First-principles data

* tetragonal VB (space group I4$_1$/amd): PET-OMAD-S (machine-learned potential) energy per atom referenced to the Cmcm structure 2.17 meV/atom
* cubic ZrSi (space group Fm$\bar{3}$m): HSE06 (remark: doubtful: it includes the strain energy of another functional's geometry) energy per atom referenced to the Cmcm structure 252.7 meV/atom
* hexagonal ZrSi$_2$ (space group P6$_2$22): LDA (VWN) (remark: doubtful: it includes the strain energy of another functional's geometry) energy per atom referenced to the Cmcm structure 135.3 meV/atom
* cubic HfSi (space group F$\bar{4}$3m): RPA@r2SCAN energy per atom referenced to the Cmcm structure 1333 meV/atom